We ran PBEsol on NiAl (CsCl prototype), Σ3 (112)[1-10] symmetric tilt grain boundary, Ta on Ni site (1 solute atom per 0.80 nm²) (remark: not checked against measurements) and found that its min E_seg vs. substitutional solute in bulk NiAl (E_seg < 0: segregation favored) is -0.79 eV.

We ran PBEsol on W substituting for Ni at the coincidence interface of NiAl(110) with O-terminated α-quartz SiO2(0001) (one solute atom per 1.74 nm², matched at 15:8 surface cells, rotated by 30°, SiO2 strained by 2.9% and 0.8%) (remark: not checked against measurements; an idealized interface, with no sites tried inside the SiO2; the partner has distorted) and found that its min E_seg vs. substitutional solute in bulk NiAl (E_seg < 0: segregation favored) is -1.17 eV.

We ran PBEsol on Ti substituting for Al at the coincidence interface of NiAl(110) with bcc Ta(110) (one solute per 0.70 nm² of interface, lattice-matched at 2:3 surface cells with a 0° twist, mismatch strain of 0.1% and 0.1% taken up by Ta) (remark: not checked against measurements; an idealized interface, with no sites tried inside the Ta) and found that its min E_seg vs. substitutional solute in bulk NiAl (E_seg < 0: segregation favored) is -0.10 eV.

We ran r²SCAN on Cu substituting for Ni at the coincidence interface of NiAl(110) with Ru(0001) (substituting for Ni 1.3 Å from the interface plane, one solute atom per 0.93 nm², matched at 8:15 surface cells, rotated by 30°, Ru strained by -0.2% and -2.2%) (remark: not checked against measurements; an idealized interface, with no sites tried inside the Ru) and found that its energy of the segregated solute minus that of the solute on a substitutional site in bulk NiAl is -0.31 eV.